First-principles data

With r2SCAN+rVV10, we obtain for the reaction Zn-O + HBr → Zn-Br + H-O of one molecule with one Zn-O bond in amorphous InGaZnO4 (at one 2.01 Å bond picked as typical, with the attacked Zn bonded to 4 O, and the leaving O to 2 Zn and 2 In at angles of 107°, 118° and 127° to the bond, in the product) (remark: a learned potential made the glass; other bonds change too; the molecule falls apart with no barrier) a Bader charge of the attacked Zn of 1.28 e, a Bader charge of the leaving O of -1.31 e, a Bader charge of the molecule's Br of -0.59 e and a Bader charge of the transferred H of 0.59 e.